Simulation summary

CrTaS4 (chromium tantalum sulfide) (P-6m2, hexagonal), neutral Cr-on-Ta antisite, 24-atom supercell, elemental reference states
functional: DFT (r2SCAN)
remark: doubtful: it includes the strain energy of another functional's geometry
E_form: 0.79 eV

ordered Sn0.25Ge0.75 (P3m1, trigonal), neutral Ge vacancy (next to 1 Ge and 3 Sn), supercell size: 36 atoms, chemical potential limit: Ge-rich
functional: DFT (PBE)
E_form: 1.07 eV

ordered Sn0.5Ge0.5C, neutral Ge vacancy in a sheet, 32-atom supercell, elemental reference states
functional: PBE+D3(BJ)
remark: doubtful: it includes the strain energy of another functional's geometry
E_form: 7.04 eV

Ta3TiSi8 (tantalum titanium silicide) (C222, orthorhombic), neutral H interstitial, 24-atom supercell, elemental reference states
functional: DFT (PBEsol)
E_form: 0.86 eV

Y3Au3Sb4 (I-43d), neutral Au-on-Sb antisite, 40-atom cell, from the pure elements
functional: PET-OMat-S+D3(BJ) (machine-learned potential)
E_form: 1.03 eV

Ga3P2Sb (I-4m2, tetragonal), neutral Sb-on-P antisite, 30-atom supercell, elemental reference states
functional: DFT (LDA)
remark: doubtful: it includes the strain energy of another functional's geometry
E_form: 0.46 eV

CoNi3Si8 (cobalt nickel silicide) (Pm-3m, cubic), neutral Ni-on-Si antisite, 24-atom supercell, elemental reference states
functional: DFT (LDA)
remark: doubtful: it includes the strain energy of another functional's geometry
E_form: 0.57 eV

ferroelectric LiTaO3 (R3c, rhombohedral), neutral O vacancy, 40-atom supercell, elemental reference states
functional: DFT (PBEsol)
E_form: 6.60 eV